DFT results

WRu₄Al₃ (I4/mmm), -1.5% uniaxial strain along [100] | PBEsol | lowest optical phonon at the zone centre (negative if imaginary): 131.1 cm⁻¹
cobalt phosphosulphide (Pmn2₁), +2% uniaxial strain along [100] | HSE06 | calculated band gap: 1.3 eV; vs lab value: unstrained CoPS (pyrite-type derivative, tetragonal): band gap 0.4 eV (298 K)
TlAlPAs (Cc) | HSE06 | mean distance from the Tl site to its 4 nearest neighbours: 2.643 Å
Ba₂AgAs (R3̄m) | LDA (remark: doubtful: it includes the strain energy of another functional's geometry) | formation energy: -0.6 eV/atom
Zr₃S₂Se₂Te₂ (P3m1) | r2SCAN+D3(BJ) | formation energy: -1.5 eV/atom
CuAgCdSnSTe₃ (P1) | PBEsol | formation energy: -0.2 eV/atom
LiSrBi (P4/nmm) | r²SCAN | mean lattice thermal conductivity at 300 K: 3.611 W/(m K) | lattice thermal conductivity across the c axis at 300 K: 4.051 W/(m K) | lattice thermal conductivity along the c axis at 300 K: 2.730 W/(m K) | mean lattice thermal conductivity at 300 K with a single isotope of each element: 3.667 W/(m K)
InGaV2O8 (C2/m) | WC | hole mass (harmonic mean over directions): 1.886 m_e
zirconium(III) nitride (P6̄2m) | LDA | formation energy: -1.8 eV/atom; vs lab value: ZrN (Fm-3m): formation enthalpy -87 kcal/mol (298 K)
LaTi₂CoPd (I4mm) | HSE06 | formation energy: -0.3 eV/atom
AISe (Pmn2₁) | LDA (remark: doubtful: it includes the strain energy of another functional's geometry) | formation energy: -0.3 eV/atom; vs lab value: AgInSe2 (I-42d): formation enthalpy -241.8 kJ/mol, or -0.6265 eV/atom
SnGe3Si6 (Imm2), -1.5% biaxial strain in the (100) plane | PBEsol | volume: 22 Å³/atom
Li₃InAl₂Te₆ (I4̄) | PBEsol | elastic Debye temperature: 175.3 K
AgAlGeSeS₃ (P1) | MACE-MPA-0 (machine-learned potential) | volume: 24 Å³/atom
LiScO2 (I-42d) | BLYP | hole mass (harmonic mean over directions): 3.102 m_e
Ba₂SrNa (P4mm) | PET-MAD-S 1.6 (machine-learned potential) | formation energy: 0.0 eV/atom
TaNbCo6 (Fm-3m), +1% biaxial strain in the (110) plane | r2SCAN+rVV10 | density of states within about 0.2 eV of the Fermi level: 0.716 states/eV per atom | energy relative to the unstrained cell: 4.039 meV/atom | mean in-plane stress, positive in tension: 5.409 GPa
B5N2P2As (I-4m2) | r2SCAN+rVV10 | volume: 10 Å³/atom
CsHHfF6 (P1), on the lattice of TlHHfF6 | HSE06 | lowest optical phonon at the zone centre (negative if imaginary): 30.23 cm⁻¹
SnSi3O8 (C2/m) | DD-r2SCANH | calculated smallest direct gap: 6.940 eV
Al3GaS4Te2 (Cm) | HSE06 | hole mass (harmonic mean over directions): 1.694 m_e | energy of mixing from Ga2S2Te and Al2S2Te in the I41md structure: 0.123 meV/atom
Ca2BiSbO6 (C2/m) | LDA | calculated smallest direct gap: 2.465 eV
SnSi₄GeC₄ (Cm) | HISS | volume: 13 Å³/atom
MoAu5 (Cmmm) | r2SCAN+rVV10 (remark: not the ground state) | density of states within about 0.2 eV of the Fermi level: 0.489 states/eV per atom | spin polarisation near the Fermi level: 8.56 % | largest spin moment on one atom: 2.476 μB
ScBiS (P4/nmm) | PET-OMat-S (machine-learned potential) (remark: without LO-TO splitting) | highest zone-center phonon frequency: 298 cm-1
NbWGe₂Si₂ (C2/m) | r²SCAN | phonon-limited resistivity at 300 K: 17 μΩ cm
ZnHgC₄N₄Se₃S (P1) | MACE-MPA-0 (machine-learned potential) (remark: doubtful: it relaxed to a cell whose proportions differ from the given one's by over 8%) | formation energy: 0.1 eV/atom
NaAgF₂ (P2₁/m), +1% uniaxial strain along [100] | r²SCAN | energy relative to the unstrained cell: 0.264 meV/atom | uniaxial stress, positive in tension: 0.621 GPa
HgBe₃S₂Se₂ (Pmm2) | PET-OMat-S (machine-learned potential) | shear modulus (Hill average): 39.61 GPa | Young's modulus (Hill average): 100.1 GPa | Poisson's ratio (Hill average): 0.264 | longitudinal speed of sound in a polycrystal: 4.955 km/s | transverse speed of sound in a polycrystal: 2.805 km/s | elastic Debye temperature: 350.9 K
Nb4Rh4Ga2BiSb (I-4) | HSEsol | volume: 18 Å³/atom
Na₂HgCl₃I (P1), on the lattice of Ag2HgCl3I | r²SCAN (remark: without LO-TO splitting) | highest zone-center phonon frequency: 256 cm-1
LiCuInAlTe₂S₂ (P1) | vdW-DF2 | volume: 27 Å³/atom